[HSE06 hybrid DFT] Cs₂AgAl₃F₁₂ [R3̄m]: calculated least direct gap = 5.86 eV
[HSEsol] PbAl₂Te₄ [P4/nbm]: formation energy = -0.5 eV per atom
[HSE06 hybrid DFT] MnFe₈Ga₇Te₈O₄₈ [C2]: volume = 11 Å³ per atom
[r2SCAN+rVV10] Ca2Al2O5 [Ima2]: formation energy = -3.4 eV per atom; vs experiment: Ca2Al2O5 (phase not stated): formation enthalpy -704 kcal/mol (298 K)
[rev-vdW-DF2] SbSiTe3 [R-3]: volume = 32 Å³ per atom
[HSE06 hybrid DFT] NaTl₃Se₄ [P4/mcc]: calculated least direct gap = 1.62 eV
[the study of a defect (r2SCAN, against HSE06's band edges, with one trapped carrier's self-interaction removed)] ferroelectric orthorhombic ZrO₂, Lu_Zr defect: defect's formation energy in mid-gap, under the growth that favours it = -0.20 eV, defect's formation energy in mid-gap on its cheapest site, under the growth that favours it = -0.20 eV
[RPBE] BaNb₇O₉ [P4/mmm], (001) facet: adsorption energy of CO by RPBE = -0.735 eV
[r2SCAN meta-GGA] Cd2Ti3O8 [P63mc]: formation energy = -2.7 eV per atom
[r2SCAN meta-GGA] ScRuAl [I4mm]: elongation of the equilibrium shape = 1, flatness of the equilibrium shape = 1.32, share of the equilibrium shape on its main form of face = 38 %, mean surface energy of the equilibrium shape = 1.80 J/m², formation energy of a 5 nm particle = -0.455 eV per atom, sphericity of the equilibrium shape = 0.94
[r2SCAN meta-GGA] AgTaWO6 [R3], neutral O vacancy, O-rich: formation energy = 4.6 eV
[r2SCANh] La₃BiO₆ [R3̄]: volume = 18 Å³ per atom